Computed values

Calculations on Na2TeI6 (P312) with diffusion Monte Carlo on cohesion (with LDA's fixed nodes, against r²SCAN+rVV10) yield a cohesive energy correction ΔE_coh from diffusion quantum Monte Carlo of -0.11 eV atom⁻¹.